{"compound": "2H-MoSe2", "space_group": "P63/mmc", "system": "Fe on Mo's site", "method": "r²SCAN+rVV10 with HSE06 band edges", "remark": "less sure for a partly filled d or f shell; a charge may not be stable; this method missed its lab check", "E(−/2−) - E_VBM [eV]": 1.14, "E_CBM - E(−/2−) [eV]": 0.25}
{"compound": "alpha-aluminum oxide", "space_group": "R-3c", "system": "hafnium–hydrogen complex (Hf_Al–H_i), net spin 0 μB at charge 0 and 1 μB at charge -1", "method": "HISS", "remark": "this method missed its lab check", "E(0/−) - E_VBM [eV]": 8.21, "E_CBM - E(0/−) [eV]": 1.23}
{"compound": "rutile germania", "system": "arsenic-for-oxygen substitution (As_O)", "method": "G0W0 from r²SCAN + r²SCAN relaxation energies", "remark": "the host's gap may be too narrow; not converged with the cell's size; not checked against measurements", "E(+/0) - E_VBM [eV]": 2.97}
{"compound": "monoclinic hafnia", "system": "hydrogen–oxygen complex (H_i–O_i), net spin 1 μB at charge 0 and 0 μB at charge -1", "method": "r2SCAN meta-GGA", "remark": "one charge is never the lowest (negative U); this method missed its lab check", "E(0/−) - E_VBM [eV]": 0.96, "E_CBM - E(0/−) [eV]": 3.63}